According to r2SCAN+rVV10, RhB (P-6m2) has a formation enthalpy of -0.28 eV/atom.